Simulation summary

DFT-r2SCAN gives Ir1 Nb6 Ti12 [R-3] a volume per atom of 17.6 Å³ per atom.